Simulation summary

Task: estimate the HSE06 result for Sc3Ru2Ir [P4/mmm] (remark: doubtful: it includes the strain energy of another functional's geometry).
Answer: heat of formation -0.91 eV per atom

Task: estimate the GFN1-xTB (tight binding) result for InAlGa4PAs5 [Cm].
Answer: longitudinal wave velocity of the polycrystalline aggregate 4.524 km/s, shear sound speed (polycrystalline) 2.402 km/s and Debye temperature from elastic wave velocities 278.8 K

Q: What does r2SCAN+rVV10 give for a two-dimensional structure of TiCl2 [R3m] (2L)?
A: The cleavage energy is 0.29 J m⁻².

Q: What does PBEsol give for Mg substituting for Ti in Ti2GaC MAX phase [P63/mmc] (1 of 16 replaced)?
A: The ΔE_sub is 2.55 eV.

Task: estimate the vdW-DF3-opt1 result for Se substituting for Te in PdTe2 [P-3m1] (1 in 36) (remark: doubtful: it includes the strain energy of another functional's geometry).
Answer: ΔE_sub 0.10 eV

Q: What does r²SCAN give for BaCuBSe3 [C2/m]?
A: The wavenumber of the lowest-lying optical phonon at the Brillouin zone centre (negative if imaginary) is 12.86 1/cm.

Q: What does PBEsol give for SrCaAg(110) [C2/m] (8.1 Å thin film)?
A: The DOS near E_F (about ±0.2 eV) is 0.766 states/eV per atom.

Task: estimate the vdW-DF result for Hf2Ti4BiSb [P-1] (remark: doubtful: it includes the strain energy of another functional's geometry).
Answer: heat of formation -0.14 eV per atom

Q: What does MACE-MPA-0 (machine-learned potential) give for Ni3Ag5Au4In4 [P-43m]?
A: The V/N is 17.4 Å3/atom.

Task: estimate the r²SCAN result for HfRuSi [Pnma].
Answer: DOS near E_F (about ±0.4 eV) 0.362 states/eV per atom

Task: estimate the SevenNet-l3i5 (machine-learned potential) result for a neutral Pd-on-Zn antisite (8-fold site) in HfPdZn4 [P4/mmm] (24-atom supercell, referenced to the pure elements) (remark: doubtful: it relaxed to a cell whose proportions differ from the given one's by over 8%).
Answer: formation energy E_f -0.44 eV

Q: What does HSE06 give for ordered AlAs0.6Sb0.4(010) [Cm] (8.3 Å thin film)?
A: The conduction band minimum below the vacuum level is 4.02 eV.